Computed values

| compound | system | functional | remark | result |
|---|---|---|---|---|
| C on N's site with added H near the interface of pseudomorphic Al0.25Ga0.75N on GaN(0001) | 4.2 Å into the GaN from interface 1, the Ga face, (0001), of GaN against Al0.25Ga0.75N | r²SCAN | one site in one model; one charge is only metastable; the passivant doesn't stay bonded at the defect; the same calculation in HSE06 missed its lab check | E_t − E_v (+1/0), GaN -0.68 eV |
| interstitial O near the interface of SiO₂ with GaN of either polarity | 5.1 Å into the GaN from interface 2, the N face, (000-1), of GaN against SiO2, bonded to 4 Ga at charge +2, bonded to 3 Ga at charge -2 | HISS | one site in one model; includes a wider rearrangement of the stack; the defect moves or rebonds away from this site; the same calculation in HSE06 missed its lab check | E_t − E_v (+2/+1), GaN 1.93 eV; E_t − E_v (+1/0), GaN 2.04 eV |
| an N vacancy with added H near the interface of Si3N4 on the polar faces of GaN | 1.2 Å into the amorphous Si3N4 from interface 1, the Ga face, (0001), of GaN against Si3N4 | TASK | one site in one model; the passivant doesn't stay bonded at the defect; the same calculation in HSE06 missed its lab check | E_t − E_v (+2/0), GaN 1.51 eV |
| an O vacancy with added N near the interface of Al2O3 on GaN(0001) | 1.1 Å into the amorphous Al2O3 from interface 2, the N face, (000-1), of GaN against Al2O3 | TASK | one site in one model; one charge is only metastable; the same calculation in HSE06 missed its lab check | E_t − E_v (+1/0), GaN -0.16 eV |
| near-interface H interstitial at Al₂SiO₅ on GaN(0001) | Ga-face (0001) GaN against a-Al₂SiO₅, interface 1, 5.0 Å into the amorphous side, neighbours 1 O (charge +1) or 1 Si (charge -1) | HSE06 | one site in one model; a metastable level; the H stays a proton, with its electrons on the stack's own atoms; this method missed its lab check | E_t − E_v (0/-1), GaN 1.15 eV; energy from the 0/-1 defect transition level up to the GaN CBM 2.06 eV; thermodynamic charge-state transition energy (0/-1) measured from the valence band top of amorphous Al₂SiO₅ 2.01 eV; E_CBM(a-Al₂SiO₅) − ε(0/-1) 3.71 eV |